PW91 gives Cd₃PAs (space group P6̄m2, No. 187) a mean density of states in a window of roughly ±0.2 eV centred on EF of 0.090 states/eV per atom.